| Crystal | Space group | System | Functional | Remark | Result |
|---|---|---|---|---|---|
| ZnC₄H₄O₄ | C2 | neutral O vacancy defect (site 2 of 2), 52-atom cell, from the pure elements | GGA-PBEsol | doubtful: the cell isn't fully relaxed | defect formation enthalpy ΔH_f 4.35 eV |
| FeF₃ | I4₁/amd | Co dopant on a Fe site, 1 in 8 | HSE | - | theoretical largest E_g near the Fermi energy 3.655 eV; theoretical highest occupied to lowest unoccupied eigenvalue gap 3.655 eV; total spin moment m_s of the cell 1 μB; largest single-site spin moment (m_max) 4.276 μB |
| TiAl₆ | C2/m | (100)-oriented surface, 14.2 Å film | PET-MAD-S 1.6 (machine-learned potential) | - | surface energy γ 1.09 J m-2 |
| Cu₃Ge | P6₃/mmc | neutral Ge vacancy defect, 24-atom cell | HSE | - | density of electronic states g(E) within roughly 0.4 eV on either side of the Fermi level 0.187 states/eV per atom |
| Fe₃ZnC | Pm3̄m | - | GGA-PBEsol | - | density of electronic states g(E) within roughly 0.4 eV on either side of the Fermi level 0.839 states/eV per atom; spin polarization around the Fermi energy -46.65 %; largest single-site spin moment (m_max) 1.363 μB |
| NbAu2Ag | Cm | neutral Au interstitial, 36-atom cell, from the pure elements | r²SCAN | - | defect formation enthalpy ΔH_f 3.56 eV |
| Hf₃PtS₈ | C2/m | As dopant on a S site (site 3 of 4), 1 in 24 | PBEsol+SOC | - | total spin moment m_s of the cell 0.958 μB; largest single-site spin moment (m_max) 0.239 μB; largest absolute orbital contribution to an atom's magnetic moment 0.015 μB |
| PbO2 | Pnma | Pd substituting for Pb, 1 in 8 | r²SCAN | doubtful: the average over energy may be far from the value at the Fermi level itself, and can even change the other way | density of electronic states g(E) within roughly 0.4 eV on either side of the Fermi level 0.256 states/eV per atom |
| La₂TaNbO₈ | C2 | As dopant on an O site (site 1 of 4), 1 in 16 | N12-SX | - | theoretical highest occupied to lowest unoccupied eigenvalue gap 1.635 eV; total spin moment m_s of the cell 1 μB; largest single-site spin moment (m_max) 0.380 μB |
| In₄GaP₂As₃ | P1 | neutral P vacancy defect (next to 1 Ga and 3 In), 30-atom cell, from the pure elements | r²SCAN | - | defect formation enthalpy ΔH_f 2.96 eV |
| HfPt₂Cu | I4/mmm | (100)-oriented surface, 5.9 Å film | GGA-PBEsol | - | work function Φ 4.66 eV |
| CaInN | - | (100) film, about 11 Å thick (on the ordered crystal's own axes), with Ag for the outermost In | HSE | - | theoretical band gap 0.00 eV |
| Ni₅Cu₄ | I4/mmm | (001)-oriented surface, 5.2 Å film | HSE | doubtful: the cells may be in different spin or electronic states, so their differences needn't come from the stated change | magnetic moment per atom 0.52 μB per atom |
| V2Rh3 | Immm | (010) surface, 3.6 Å film | r²SCAN | - | density of electronic states g(E) within roughly 0.2 eV on either side of the Fermi level 0.871 states/eV per atom |
| Al₃InS₄ | Pm | - | GGA-PBEsol | - | average volume per atom 21.0 Å^3/atom |
| Rb₂AgCuBr₄Cl₂ | I4/mmm | neutral interstitial H, 40-atom cell, from the pure elements | r2SCAN+D3(BJ)-ATM | doubtful | defect formation enthalpy ΔH_f 0.19 eV |
| TiV5Mn4 | P4/mmm | (110) surface, 8.1 Å film | GGA-PBEsol | - | density of electronic states g(E) within roughly 0.2 eV on either side of the Fermi level 0.955 states/eV per atom |
| Ga₅P₄Sb | Cm | (010)-oriented surface, 3.9 Å film | r²SCAN | - | surface energy γ 0.60 J m-2 |
| L12 Ni₃Sn | Pm3̄m | Nb dopant on a Sn site, 1 in 8 | MS-B86bl | doubtful: it includes the strain energy of another functional's geometry | substitutional energy -0.47 eV |
| YAgAl | P6̄m2 | (112̄0)-oriented surface, 4.6 Å film | r²SCAN | doubtful: the cells may differ in a second way, such as a distortion that only some of them made, so their differences needn't come from the stated change | extent of the slab's atomic coordinates along the surface normal 2.369 Å |
| Cs₂RhF₄Cl₂ | I4/mmm | - | WC | - | largest single-site spin moment (m_max) 0.679 μB |
| Mg₂CoSn | P6₃/mmc | (0001)-oriented surface, 8.6 Å film | r²SCAN | - | average nearest-neighbour interatomic distance 2.678 Å; extent of the slab's atomic coordinates along the surface normal 7.102 Å; min. internuclear distance 2.537 Å |
| Pd₂CuAl₃ | P3̄m1 | (112̄0)-oriented surface, 8.5 Å film | DFT-LDA | doubtful: it includes the strain energy of another functional's geometry | surface energy γ 1.46 J m-2 |
| Ca2Pd6Si | R-3m | (0001) surface, 10.1 Å film | GGA-PBEsol | - | work function Φ 4.58 eV |